- TiN(111), with a full layer of O in the places of the next N, after adsorbing 19.4 Cl per nm², reaction 1/2 Cl2(g) → Cl(surface), surface unit cell of 0.93 nm²: rev-vdW-DF2//r²SCAN+rVV10 (remark: not checked against measurements; a rebuilt layer, which a real surface needn't reach) cumulative average reaction energy up to this coverage, starting from zero -1.06 eV, mean differential reaction energy over the coverage step from 12.9 per nm² to this coverage -0.84 eV
- ZnInGaO4 (R3m), Si on In's site, ordered model, charge +1, no free-carrier scattering, 1e20 defects/cm³, averaged over directions: HSE06 (partly with r²SCAN force constants) + T-matrix and Boltzmann transport (remark: the same calculation in r2SCAN missed its lab check on dopants that give free carriers; the defect's scattering is probably a little low; the real, disordered material conducts heat much less well; probably a little high, from the phonon mesh) relative reduction in κ_ph (300 K) 12 %, additional thermal resistivity at 300 K 5.2 m K/kW
- C6H6 adsorbed on the silicon-terminated (021) face of the C49 polymorph of TiSi2 (a axis shortest, b axis longest): r²SCAN+rVV10//rev-vdW-DF2 (remark: the same calculation in rev-vdW-DF2 missed its lab check) chemisorption or physisorption energy (negative if bound) -0.51 eV, reaction energy of formation from gaseous CH4 and gaseous H2 6.76 eV
- amorphous SiOCN with 11% H (modelled as Si40O40N18C10H14), reaction Si-C + HF → Si-F + H-C of one molecule with one Si-C bond, at one 1.84 Å bond picked for a low transition state, with the attacked Si bonded to 2 O, 1 N and 1 C, and the leaving C to 4 Si at angles of 96°, 103° and 119° to the bond: transition-state theory on r²SCAN+rVV10 (remark: not checked against measurements; the glass is a bond-switching model; other bonds change too; the highest of 2 saddles; the H passes by way of another atom; a higher saddle may lie on the way; no tunnelling or back reaction) log₁₀(k_0/s⁻¹) at 25 °C, with the zero-point term absorbed into the prefactor k_0 11.7, log10 of the reaction rate constant k in s⁻¹ at 400 °C, starting from the molecular precursor state beside the bond 1.5, log₁₀ k_eff (effective rate per bond in s⁻¹, equilibrium with 1 bar gas, 400 °C) -1.2, log₁₀(k_0/s⁻¹) at 400 °C, with the zero-point term absorbed into the prefactor k_0 11.6, log10 of the reaction rate constant k in s⁻¹ at 900 °C, starting from the molecular precursor state beside the bond 5.7, log₁₀ k_eff (effective rate per bond in s⁻¹, equilibrium with 1 bar gas, 900 °C) 1.7
- methyl-functionalized amorphous SiO2 (model of SiOCH) with 2.8 Si-CH3/nm² and 1.4 OH/nm², bis(acetylacetonato)dicarbonylruthenium adsorbed, 1.45 nm² surface unit cell: r²SCAN+rVV10 (remark: one patch of a glass that a learned potential made; the slab may have a lower form) change in surface dipole moment per simulation cell upon adsorption (positive when its positive end faces outward) 0.14 e Å, zero-point energy (ZPE) contribution to the adsorption energy 0.05 eV, entropy of adsorption in the harmonic approximation at 250 °C and 1 bar -227 J/(mol K)
- CoSi2, (110) surface, fluorite structure, unreconstructed, terrace ending in a whole Si-Co-Si layer, vicinal to (111), lowest-energy edge termination in PBEsol at midway chemical potentials, whose least coordinated atom is Co with 6 neighbours, stoichiometric: LDA on rescaled PBEsol geometries (remark: not checked against measurements) surface energy per unit area 2.10 J/m^2
- two-atom system of uncharged Ni and Cd in free space, lowest-lying state found, central collision (b = 0), energy in the centre-of-mass frame: scalar-relativistic CCSD(T) (remark: not checked against measurements; less sure, as one determinant describes the pair poorly) classical turning point at 10 eV 1.605 Å, classical turning point at 30 eV 1.362 Å
- hexagonal GaN (P63mc) in which Mg substitutes for 2.08% of the Ga (dopant concentration 9.2×10²⁰ cm⁻³), neutral dopants arranged periodically, fixed undoped r2SCAN cell, without spin-orbit interaction: LAK on r²SCAN geometries (remark: not checked against measurements) E_F depth below E_V (undoped host in the RBA, same hole density p) 0.133 eV, D(E_F) for rigid bands of the pure host at matched hole density 1.1e+22 per eV per cm³
- W replacing In, plus added H, near the interface of an amorphous HfO2 layer on amorphous In3GaZn2O8, 3.0 Å deep in a-In3GaZn2O8, measured from interface 1: TASK (remark: one site in one model; a metastable level in HSE06; the glass itself may hold the carrier; the passivant doesn't stay bonded at the defect; the same calculation in HSE06 missed its lab check) thermodynamic charge-state transition energy (+3/+2) measured from the valence band top of amorphous In3GaZn2O8 1.73 eV
- reaction of adsorbed Zn(C2H5)2F with adsorbed RuF4 to form adsorbed Ru(C2H5)F4 and Zn(C2H5)F on Ru(0001): RPBE//rev-vdW-DF2 (remark: only an estimate, as no saddle converged) reaction barrier referenced to the separately adsorbed reactants 0.36 eV
- second transition state in the aqueous cleavage of the Ge-H bond of GeH(SiH3)F-H (a cluster model of SiGe) by water, 3 further explicit waters, in pure water, associative path; at this point: Ge-H breaks and 4 H transfers: ωB97M-V/SMD//B3LYP-D4 bond order (Wiberg) of the Ge–H linkage to the departing fragment 0.43, IAO-derived charge of the germanium center 0.90 e, IAO-derived partial atomic charge on the H being displaced -0.28 e
- Mo(110), with half a layer of O in threefold hollows (2×1), reaction RuO4 → RuO3* + O*, 1.12 nm² cell, gas at 10 Pa: transition-state theory on rev-vdW-DF2//r²SCAN+rVV10 (remark: this method missed its lab check on sticking probabilities; a higher saddle may lie on the way; other bonds change too) log10 k_r (reverse reaction, k_r in s⁻¹) at 250 °C 11.9